{"compound": "AsTeZr", "space_group": "Immm", "method": "r2SCAN+rVV10", "calculated band gap [eV]": 0.00}